Calculated properties

Within DFT-HSE06, La2Ir4Sn3Ge [P-4m2] is found to have a density of states N(E) averaged over approximately E_F ± 0.4 eV of 0.430 states/eV per atom.
A Si_In center (site 5 of 5) in Ga₃In₅Se₈ [P3m1, No. 156] (sublattice concentration 1/15) was studied in rVV10 (remark: doubtful), where its total spin moment per cell equals 0.240 Bohr magnetons and its maximum spin magnetic moment on a single atom equals 0.035 Bohr magnetons.
A (11-20)-oriented surface of Cd₃MgS₂Se₂ [R3m, No. 160] (t_film = 6.3 Å) was studied in AM05 (remark: doubtful: it includes the strain energy of another functional's geometry), where its specific surface energy equals 0.44 J m-2.
The (110) surface of K2NaIrH6 [Fm-3m] (11.3 Å film) was studied in DFT-r2SCAN, where its E_vac − E_CBM equals 1.80 eV.